Computed values

| formula | space group | system | method | remark | electron work function [eV] |
|---|---|---|---|---|---|
| ScPtAgIn (110) surface | F-43m | film 9.3 angstroms in thickness | GGA-PBEsol | - | 4.2 |
| Hf$_2$IrPd | - | thin film exposing the (001) face, roughly 9 angstroms thick, using the ordered phase's crystallographic axes | BEEF-vdW | - | 4.3 |
| AuCu$_5$ (10-10) surface | P-62m | film 3.9 angstroms in thickness | r2SCAN+SOC | doubtful | 4.6 |
| WPt12 | Im-3 | (001) surface, 3.7 Å film | r2SCAN+D3(BJ) | - | 5.4 |
| W2IrRh | I4/mmm | (100) surface, 7.7 Å film | GGA-PBEsol | - | 4.8 |
| HgTl | Pm-3m | (110) surface, 5.3 Å film | r2SCAN+SOC | - | 3.9 |
| TiCuGeSi (100) surface | P4/nmm | film 9.0 angstroms in thickness | vdW-DF3-opt2 | - | 4.8 |
| CdO | Fm-3m | (001) surface, 11.8 Å film | SOGGA | doubtful | 4.9 |
| RhPdZnAl (110) surface | P4mm | film 10.7 angstroms in thickness | r²SCAN | - | 4.8 |
| Ti3Rh4Au | R-3m | (10-10) surface, 5.0 Å film | HISS | - | 4.1 |
| BaAlGeF (101) surface | P4/nmm | film 15.5 angstroms in thickness | GGA-PBEsol | - | 2.3 |
| ZrTa$_2$Al$_4$ (101) surface | I4/mmm | film 8.4 angstroms in thickness | mTASK | - | 4.2 |
| Zr8NO2 | P-3m1 | (10-10) surface, 11.7 Å film | r²SCAN | - | 3.1 |
| Ag$_5$Se (10-10) surface | P-62m | film 13.1 angstroms in thickness | GGA-PBEsol | - | 5.0 |
| Fe$_2$Ir (110) surface | C2/m | film 10.5 angstroms in thickness | r²SCAN | - | 4.3 |
| Sc$_2$HfIn (110) surface | P4/mmm | film 4.6 angstroms in thickness | HSE03+SOC | - | 3.7 |
| Hf$_5$Ru$_4$Co (101) surface | P4/mmm | film 12.5 angstroms in thickness | HSE | - | 3.5 |
| TaCo$_2$Ni | - | thin film exposing the (100) face, approx. thickness 9 Å, Ru instead of the outermost Co | GGA-PBEsol | - | 4.8 |
| V$_4$Rh (001) surface | C2/m | film 13.1 angstroms in thickness | GGA-PBEsol | - | 4.0 |
| Ti5In4Ga | P4/mmm | (110) surface, 4.1 Å film | HSE | - | 4.3 |
| Ta2Al | I4/mcm | (101) surface, 5.9 Å film | r²SCAN | - | 4.2 |
| Bi$_2$SbTe (10-10) surface | R-3m | film 8.0 angstroms in thickness | optB86b-vdW | - | 4.4 |
| Ge$_6$SiC (010) surface | Cm | film 5.6 angstroms in thickness | HISS | - | 5.2 |
| epsilon-Cu$_3$Sn (001) surface | Pmmn | film 14.3 angstroms in thickness | r²SCAN | - | 4.6 |
| Hf$_2$PdSi$_2$ (100) surface | C2/m | film 17.9 angstroms in thickness | GGA-PBEsol | - | 4.2 |
| SnTe3 | P4/nmm | (100) surface, 6.6 Å film | r²SCAN | - | 4.4 |
| ZrNi2In5 | I4/mmm | (100) surface, 8.6 Å film | GGA-PBEsol | - | 4.3 |
| HfZr3N2 | Amm2 | (010) surface, 15.2 Å film | GGA-PBEsol | - | 3.4 |
| delafossite RhPdO$_2$ (10-10) surface | - | film 3.5 angstroms in thickness | r²SCAN | - | 5.3 |
| FePt$_3$Cu$_2$ (010) surface | Cmmm | film 11.7 angstroms in thickness | r²SCAN | - | 5.0 |
| Mo$_2$GaB (11-20) surface | P6$_3$/mmc | film 7.7 angstroms in thickness | r²SCAN | - | 4.1 |
| Ca$_2$AgIn (110) surface | Fm-3m | film 10.5 angstroms in thickness | GGA-PBEsol | - | 3.2 |